First-principles data

Cu2MgSnSe4 (I-42m), carriers: holes, per-atom: 0.05; DFT-r2SCAN; superconducting temperature with 0.05 holes per atom in r2SCAN: 0.0 K; superconducting temperature by anisotropic theory with 0.05 holes per atom in r2SCAN: 0.0 K; electron-phonon coupling λ with 0.05 holes per atom in r2SCAN: 0.109; logarithmic mean energy of the phonons that couple with 0.05 holes per atom in r2SCAN: 9.7 meV
rhombohedral ordered Hg$_{0.5}$Cd$_{0.5}$Te (R3m), carriers: holes, per-atom: 0.05; DFT-r2SCAN; superconducting temperature with 0.05 holes per atom in r2SCAN: 0.0 K; superconducting temperature by anisotropic theory with 0.05 holes per atom in r2SCAN: 0.0 K; electron-phonon coupling λ with 0.05 holes per atom in r2SCAN: 0.161; logarithmic mean energy of the phonons that couple with 0.05 holes per atom in r2SCAN: 5.5 meV
tetragonal ordered Cd$_{0.75}$Zn$_{0.25}$S (I-42m), carriers: holes, per-atom: 0.05; DFT-r2SCAN; superconducting temperature with 0.05 holes per atom in r2SCAN: 0.0 K; superconducting temperature by anisotropic theory with 0.05 holes per atom in r2SCAN: 0.0 K; electron-phonon coupling λ with 0.05 holes per atom in r2SCAN: 0.122; logarithmic mean energy of the phonons that couple with 0.05 holes per atom in r2SCAN: 9.9 meV
tetragonal HgCuAgGeS$_4$ (I-4), carriers: holes, per-atom: 0.05; DFT-r2SCAN; superconducting temperature with 0.05 holes per atom in r2SCAN: 0.0 K; superconducting temperature by anisotropic theory with 0.05 holes per atom in r2SCAN: 0.0 K; electron-phonon coupling λ with 0.05 holes per atom in r2SCAN: 0.224; logarithmic mean energy of the phonons that couple with 0.05 holes per atom in r2SCAN: 10.4 meV
tetragonal Be$_4$CdTe$_5$ (I-4), carriers: holes, per-atom: 0.05; DFT-r2SCAN; superconducting temperature with 0.05 holes per atom in r2SCAN: 0.2 K; superconducting temperature by anisotropic theory with 0.05 holes per atom in r2SCAN: 0.2 K; electron-phonon coupling λ with 0.05 holes per atom in r2SCAN: 0.327; logarithmic mean energy of the phonons that couple with 0.05 holes per atom in r2SCAN: 20.7 meV
ZnTe (zinc telluride), carriers: holes, per-atom: 0.05; DFT-r2SCAN; superconducting temperature with 0.05 holes per atom in r2SCAN: 0.0 K; superconducting temperature by anisotropic theory with 0.05 holes per atom in r2SCAN: 0.0 K; electron-phonon coupling λ with 0.05 holes per atom in r2SCAN: 0.195; logarithmic mean energy of the phonons that couple with 0.05 holes per atom in r2SCAN: 8.6 meV
triclinic SnCdGeSbP (P1), carriers: holes, per-atom: 0.05; DFT-r2SCAN; superconducting temperature with 0.05 holes per atom in r2SCAN: 0.0 K; superconducting temperature by anisotropic theory with 0.05 holes per atom in r2SCAN: 0.0 K; electron-phonon coupling λ with 0.05 holes per atom in r2SCAN: 0.31; logarithmic mean energy of the phonons that couple with 0.05 holes per atom in r2SCAN: 9.8 meV